Q: What does r²SCAN+rVV10 give for a free-standing (010) film of 6 cation layers cut from polar orthorhombic (Pca21) ZrO2 (polar axis c, 2×1 cell, bare, doped with 2 N for O and 1 O vacancy per 54 Å² cell, dopants in the second cation layer) (remark: not checked against measurements; the doped film is only metastable)?
A: The average change in bond vectors far from the dopants is 0.16 Å.

Task: estimate the PBEsol result for an α-In2Se3-type monolayer of AlGaSe2Te with Se-Al-Te-Ga-Se stacking from the bottom (relative to polar (tetrahedral site at bottom), AbCaB stacking with both metal sites octahedral and the middle anion centred, polar lattice) (remark: not checked against measurements; rough, as the gap is nearly or fully closed; the gap closes away from the polar form, so it's sensitive to the k-mesh; the polar form is unstable).
Answer: energy difference ΔE with respect to the polar phase -219.53 meV per 5-atom cell

Task: estimate the RPBE result for the palladium adatom on the Si termination of MnP-type PdSi(100) (surface reconstruction not considered) (remark: the same calculation in r2SCAN missed its lab check on pure metals' adatoms; its lowest form is Pd on Si's site plus Si adatom; a lower path may exist; a lower form of the defect may exist; may not be converged with the cell's size; another, rearranged cut of this plane is lower; this ideal face wouldn't be stable in equilibrium).
Answer: hopping barrier across [010] 0.53 eV, activation energy Q for diffusion transverse to [010], formation plus migration, at exact stoichiometry and 300 °C 0.87 eV, migration barrier across [010] relative to the lowest metastable state on the path 0.38 eV and energy difference ΔE (saddle point minus unreconstructed defect) for the path across [010] 0.36 eV

Q: What does r²SCAN+rVV10 give for the reaction Zn* + 2 F* + H(Me2amd)(g) → ZnF(Me2amd)(g) + HF(g) (Me2amd = N,N'-dimethylacetamidinate) at the added Zn atom (originally bonded to 5 F) on ZnF2(110) with one added ZnF2 unit (1.65 nm² cell) (remark: this method missed its lab check on which materials etch)?
A: The overall reaction energy, normalized per atom removed is 2.42 eV.

Task: estimate the PBEsol result for the band of the antisymmetric Si-O stretch of OH bonded to Si (one mode per cell) on amorphous SiO2 with 2.1 OSiMe3 and 2.1 OH per nm² (1.5 nm² cell) (remark: not checked against measurements; one small patch, and a learned potential made the glass; rough, from few k-points).
Answer: total in-plane IR intensity per cell (both components added) 14 km/mol

Task: estimate the DLPNO-CCSD(T)/CBS//B3LYP-D4 plus ωB97M-V/SMD solvation result for the reaction of the F⁻ anion with the silicon nitride model compound Si(NH2)3-NH2 to break the Si–N bond under aqueous conditions (2 additional explicit water molecules, 1 M etchant, associative mechanism) (remark: this method missed its lab check; ωB97M-V's Si-N barriers are far below those from measured etch rates).
Answer: Gibbs free energy of activation ΔG‡ at 25 °C for the greatest climb from the reactants or any previously reached minimum 68.8 kJ mol⁻¹ and decadic logarithm of the Eyring–Polanyi rate per bond in s⁻¹ at 25 °C with etchant at 1 mol dm⁻³ 0.7

Q: What does HSE06-D3(BJ)//r²SCAN+rVV10 give for the reaction Cu* + Cl* + Hacnac(g) → Cu vacancy + Cu(acnac)(g) + HCl(g) (acnac = 4-iminopent-2-en-2-olate) at a top Cu atom (originally bonded to 3 Cl) on CuCl(110) (1.60 nm² cell) (remark: r2SCAN+rVV10 missed its lab check on which materials etch; the whole slab distorted, so it may not be the real surface)?
A: The overall reaction energy, normalized per atom removed is 3.15 eV.

Q: What does r²SCAN molecular dynamics give for one impact of a neutral 35 eV Ar atom on Cl/Si0.5Ge0.5(100)-(2×1) at a coverage of 1 Cl per dimer atom (impinging along the normal, 0.1 Å off the middle of the widest gap between top atoms, lateral distances 1.85 Å to Ge sitting 1.2 Å below the top and 0.23 Å to Ge sitting 2.5 Å below the top, 0 K slab, depths referenced to the host's top atom (positive below, negative above)) (remark: one trajectory, not a mean)?
A: The kinetic energy of the target slab 1 fs into the simulation is 0.00 eV, the kinetic energy of the target slab 6 fs into the simulation is 0.00 eV, the kinetic energy of the target slab 11 fs into the simulation is 0.00 eV, the kinetic energy of the target slab 16 fs into the simulation is 0.01 eV, the kinetic energy of the target slab 21.1 fs into the simulation is 0.06 eV and the kinetic energy of the target slab 26.2 fs into the simulation is 0.13 eV.

Q: What does PBEsol at r²SCAN's lattice give for the vacancy-N pair (V(Sc)–N(O)) in cubic Sc2O3 (charge state +1, C1 symmetry)?
A: The average distance between the defect N atom and 2 neighboring O atoms is 1.364 Å.

Task: estimate the PBEsol on r²SCAN geometries result for K impurity in OsAl (Pm-3m) (rich limits from the elemental reference phases or the onset of spontaneous vacancy formation, neglecting secondary compound phases) (remark: the same calculation in r2SCAN missed its lab check).
Answer: equilibrium activation energy for diffusion by the Al vacancy mechanism, relative to its most stable site (Os-rich limit) 6.92 eV and equilibrium activation energy for diffusion by the Al vacancy mechanism, relative to its most stable site (Al-rich limit) 9.04 eV

Q: What does HSE06 on r²SCAN+rVV10 geometries give for Al0.75Sc0.25N (wurtzite), Si content 6.25% of cation sites, compensating cation vacancies 2.08% of cation sites ((0001) layer, -1% biaxial strain, one quasi-random Al32Sc12Si3N48 structure, lowest polarization-inversion path found with no constraint on the path, 48 formula units)?
A: The calculated VBM–CBM gap (at the transition state) is 4.09 eV.

Q: What does HSE06 on r²SCAN geometries give for a Ga atom (bonded to 4 O; 3.55 Å from the defect) at an O vacancy (charge 0; the missing O was bonded to 1 In, 2 Ga and 1 Zn; nearest metals Ga at 1.5 Å, Zn at 1.7 Å, Ga at 2.3 Å, In at 2.3 Å and Ga at 3.5 Å) in amorphous In-Ga-Zn oxide (In:Ga:Zn = 1:4:1) (remark: such values missed their lab check; a learned potential made the glass)?
A: The ⁷¹Ga quadrupole coupling C_Q (eQV_zz/h) is 13.8 MHz.

Q: What does DD-PBE0 on HSE06 geometries give for a Cr dopant on a Ga site in GaP (charge 0, spin 3/2, about C3v symmetry, nucleus: Ga with 4 P at 2.35 to 2.36 Å, 3.81 Å from the atom with the most spin, mean of 3 alike)?
A: The Voronoi atomic spin population ρ is 0.006 electrons.

Q: What does HISS give for oxygen vacancy in 3:1:2 amorphous In-Mg-Zn oxide (In:Mg:Zn cation ratio) (remark: a learned potential made the glass; not checked against measurements; leaves out sites that trap nothing; some of its traps are shallow in r2SCAN, and may ionise in a larger cell)?
A: The standard deviation of the (+2/0) charge transition level over sites is 0.32 eV, the σ of ε(+2/0) over sites, after any downhill hop at each charge is 0.18 eV and the std. dev. over sites of the (+2/0) charge-state transition level, both charges at a fixed site is 0.26 eV.

Q: What does harmonic transition-state theory on RPBE//rev-vdW-DF2 give for the reaction SiH2I2* → SiHI2* + H* on Si-terminated CoSi2(111) precovered with 0.7 iPr-dad per nm² (1.49 nm² cell, iPr-dad: 1,4-diisopropyl-1,4-diazabutadiene) (remark: the saddle is mainly another motion than the bond's breaking)?
A: The log10 k_b (s⁻¹ per site, unit coverages) at 300 °C is 1.0 and the log₁₀ of the reaction probability per gas-surface collision at 300 °C, without blocking by the layer is -10.2.

Q: What does DD-r²SCAN + one-dimensional multiphonon theory with HSE06 coupling give for interstitial Pt in alpha-Al2O3 (R-3c) (net spin 1 μB at charge -1 and 0 μB at charge -2, in a metastable form at charge -2) (remark: one charge is never the lowest (negative U); depends on where the coupling is taken; such values missed their lab check badly, and real capture can be far faster)?
A: The electron-capture cross section of the -1 charge state at 300 K, direct multiphonon process is 5e-19 cm².